{"formula": "Fe2Co3Ni3", "sg": "P4mm", "case": "neutral Co-on-Fe antisite (next to 8 Co and 4 Ni), 32-atom cell", "xc": "PBEsol", "density of states N(E) averaged over approximately EF ± 0.4 eV [states/eV per atom]": 0.954, "near-EF spin polarization [%]": -47.86, "net spin magnetic moment per cell [Bohr magnetons]": 46.45, "maximum site-projected spin moment [Bohr magnetons]": 2.692}
{"formula": "ordered PtS0.5Se1.5", "sg": "P3m1", "case": "neutral S monovacancy, calculated in a cell of 24 atoms", "xc": "PBE+D3(BJ)", "average displacement of first-nearest-neighbor atoms away from the defect site [Å]": 0.044, "maximum displacement of a host atom from its unrelaxed position [Å]": 0.163}
{"formula": "WAlN2(11-20)", "sg": "P3m1", "case": "film thickness 8.9 Å", "xc": "PET-OMat-S (machine-learned potential)", "γ_surf [J/m^2]": 1.52}
{"formula": "TiCo3", "case": "thin (111)-oriented layer, approximately 8 Å thick", "xc": "PBEsol", "density of states N(E) averaged over approximately EF ± 0.2 eV [states/eV per atom]": 1.064, "maximum site-projected spin moment [Bohr magnetons]": 1.296}
{"formula": "ordered Hf0.5Zr0.5N", "sg": "P-3m1", "case": "neutral N monovacancy (next to 3 Hf and 3 Zr), calculated in a cell of 32 atoms", "xc": "PBE", "density of states N(E) averaged over approximately EF ± 0.4 eV [states/eV per atom]": 0.290}
{"formula": "Cd3Al2SnO8", "sg": "Cm", "case": "neutral Al monovacancy (site 2 of 2), calculated in a cell of 28 atoms", "xc": "r2SCAN", "net spin magnetic moment per cell [Bohr magnetons]": 3, "maximum site-projected spin moment [Bohr magnetons]": 0.542}
{"formula": "GaAlSb2", "sg": "R3m", "case": "(11-20) surface, 8.8 Å film", "xc": "PBE+D3(BJ)", "electron affinity [eV]": 3.95}
{"formula": "TiNiSi2(1 0 0)", "sg": "Pmn21", "case": "film thickness 9.5 Å", "xc": "LDA", "γ_surf [J/m^2]": 1.75}